Computed values

DFT-r2SCAN run on Au4CdHgBr8 [Amm2] (remark: doubtful) finished: hole mass (harmonic mean over directions) = 2.116 m_e
vdW-DF run on Ti2Nb4Mo8AlAg [C2/m], uniaxial strain ∥ [100]: +1.6% finished: density of states within about 0.4 eV of the Fermi level = 1.005 states/eV per atom
DFT-HSE06 run on Nb2WHfO8 [Cmmm] (remark: doubtful) finished: calculated smallest direct gap = 0.682 eV
r²SCAN+rVV10 run on RuFeP4 [P2/m], under biaxial strain of +2% in the (001) plane finished: mean electron effective mass = 1.15 electron masses